formula; space group; case; method; remark; ¹⁷O quadrupole coupling constant [MHz]; local spin population from Voronoi analysis [electrons]
bixbyite Y₂O₃; -; Fe atom occupying an Y lattice site, charge -2, spin 3/2, on the Y site with 6 O at a mean 2.28 Å, about C1 symmetry, nucleus: O with 1 Fe at 2.14 Å and 3 Y at 2.22 to 2.28 Å, 2.14 Å from the atom with the most spin; r²SCAN on HSE06 geometries; -; -1.69; 0.024
monoclinic HfO₂; -; pair made of a C atom occupying an O lattice site and a Nb atom occupying a Hf lattice site, charge 0, spin 1/2, on the O site with 4 Hf at a mean 2.20 Å, about C1 symmetry, nucleus: O with 3 Hf at 2.12 to 2.26 Å and 1 Nb at 2.30 Å, 2.61 Å from the atom with the most spin; r²SCAN on HSE06 geometries; this charge is never the stable one; -1.46; 0.031
monoclinic ZrO₂; -; pair made of a N atom occupying an O lattice site and a Sc atom occupying a Zr lattice site, charge -1, spin 1/2, on the O site with 4 Zr at a mean 2.21 Å, about C1 symmetry, nucleus: O with 3 Zr at 2.13 to 2.25 Å and 1 Sc at 2.20 Å, 2.75 Å from the atom with the most spin; r²SCAN on HSE06 geometries; this charge is never the stable one; -0.74; 0.032
α-Al₂O₃; R3̄c; pair made of a Hf atom occupying an Al lattice site and a Zn atom occupying an Al lattice site, charge +1, spin 1/2, about C1 symmetry, nucleus: O with 2 Al at 1.86 to 1.88 Å, 1 Hf at 2.09 Å and 1 Zn at 2.12 Å, 3.99 Å from the atom with the most spin; r²SCAN on HSE06 geometries; HSE06, which gave the structure, may spread the hole too far; 2.86; 0.117